| formula | space group | theory | ΔH$_{f}$ [eV/atom] |
|---|---|---|---|
| YbNi4P2 | P42/mnm | r2SCAN | -0.82 |